DFT results

crystal; case; method; remark; quadrupole coupling C_Q of ⁷¹Ga [MHz]
amorphous InGaZnO4 generated with a cooling rate of 3 K/ps; "Ga atom (bonded to 5 O; 3.75 Å from the defect) at an O vacancy (charge 0; the missing O was bonded to 2 Ga and 2 Zn; nearest metals Ga at 1.5 Å, Zn at 1.8 Å, Zn at 1.9 Å, Ga at 2.4 Å and Zn at 3.5 Å)"; LAK on r2SCAN geometries; "such values missed their lab check; a learned potential made the glass; the sign means little, as η is near 1"; 9.2